{"compound": "a free-standing (112) film of 8 cation layers cut from tetragonal (P42/nmc) HfO2", "system": "indexed on a 3.6 × 3.6 × 5.2 Å cell, with 1 H2O taken up on each face per 36 Å² cell", "method": "r2SCAN+rVV10", "remark": "not checked against measurements; it may have no barrier to the lower form; only metastable", "ΔE vs. bulk m-phase (P21/c) and free H2O at 0 K [meV per cation]": 384.1, "E_rel with respect to the lowest minimum located for this film [meV per cation]": 24}